Calculated properties

## BaCa₂Ti₃F₁₈ in Immm
vdW-DF-cx results
remark: doubtful: it includes the strain energy of another functional's geometry
energy of mixing from BaTiF6 and CaTiF6 in the Fm-3m structure: 15.74 meV/atom